| compound | space group | system | measured | method | result |
|---|---|---|---|---|---|
| SmInSe2 | R-3m | - | - | PBEsol | crystal density 6.372 g/cm3; nearest-neighbor distance averaged over all atoms 2.978 Å; lattice parameter a 4.200 Å; length of lattice vector c 21.65 Å; average nearest-neighbor distance around Se (CN = 6) 3.025 Å |
| CsAg2IBrCl | Amm2 | 1 + 1 superlattice | - | r²SCAN | crystal density 4.503 g/cm3; nearest-neighbor distance averaged over all atoms 2.834 Å; lattice parameter a 5.841 Å; cell parameter along the b axis 10.77 Å; length of lattice vector c 13.86 Å; average nearest-neighbor distance around Cl (CN = 2) 2.565 Å |
| Au2ZnGeTe4 | I-4 | - | - | r²SCAN | crystal density 7.244 g/cm3; nearest-neighbor distance averaged over all atoms 2.669 Å; lattice parameter a 6.242 Å; length of lattice vector c 12.27 Å; average nearest-neighbor distance around Au (CN = 4) 2.723 Å |
| TiCu2 | P6/mmm | - | - | r²SCAN | crystal density 7.437 g/cm3; nearest-neighbor distance averaged over all atoms 2.468 Å; lattice parameter a 4.226 Å; length of lattice vector c 2.526 Å; average nearest-neighbor distance around Cu (CN = 11) 2.623 Å |
| MoPt2Pd2 | C2/m | - | - | r²SCAN | crystal density 15.44 g/cm3; nearest-neighbor distance averaged over all atoms 2.722 Å; lattice parameter a 8.757 Å; cell parameter along the b axis 3.886 Å; length of lattice vector c 6.181 Å; angle β between the conventional lattice vectors a and c 134.4 ° |
| Zr3Cu2In | P4/mmm | - | - | r²SCAN | crystal density 7.568 g/cm3; nearest-neighbor distance averaged over all atoms 2.859 Å; lattice parameter a 3.230 Å; length of lattice vector c 10.84 Å; average nearest-neighbor distance around Cu (CN = 12) 2.945 Å |
| VMoB3 | C2/m | 2 + 2 superlattice | - | r²SCAN | crystal density 6.763 g/cm3; nearest-neighbor distance averaged over all atoms 1.960 Å; lattice parameter a 18.74 Å; cell parameter along the b axis 3.100 Å; length of lattice vector c 6.063 Å; angle β between the conventional lattice vectors a and c 90.09 ° |
| NbCuNi | Imma | 1 + 1 superlattice | - | PBEsol | crystal density 9.229 g/cm3; nearest-neighbor distance averaged over all atoms 2.514 Å; lattice parameter a 4.749 Å; cell parameter along the b axis 4.834 Å; length of lattice vector c 6.745 Å; average nearest-neighbor distance around Cu (CN = 6) 2.385 Å |
| MgCoPtIn | P4/mmm | 1 + 1 superlattice | - | r²SCAN | crystal density 10.69 g/cm3; nearest-neighbor distance averaged over all atoms 2.674 Å; lattice parameter a 4.262 Å; length of lattice vector c 6.724 Å; average nearest-neighbor distance around Co (CN = 8) 2.643 Å; average nearest-neighbor distance around Pt (CN = 8) 2.789 Å |
| HfTiC | R3m | 1 + 1 superlattice | - | r²SCAN | crystal density 8.819 g/cm3; nearest-neighbor distance averaged over all atoms 2.163 Å; lattice parameter a 6.350 Å; length of lattice vector c 15.43 Å; average nearest-neighbor distance around Ti (CN = 3) 2.123 Å; average nearest-neighbor distance around Hf (CN = 3) 2.246 Å |
| TmAl3 | Pm-3m | - | density = 5.598 g/cm³ (X-ray density), a = 4.2 Å (Cu3Au type) | PBEsol | crystal density 5.671 g/cm3; nearest-neighbor distance averaged over all atoms 2.957 Å; lattice parameter a 4.182 Å; average nearest-neighbor distance around Al (CN = 12) 2.957 Å |
| Hf2CoPd | Amm2 | - | - | r²SCAN | crystal density 12.78 g/cm3; nearest-neighbor distance averaged over all atoms 2.644 Å; lattice parameter a 4.216 Å; cell parameter along the b axis 3.238 Å; length of lattice vector c 9.939 Å; average nearest-neighbor distance around Pd (CN = 9) 2.742 Å |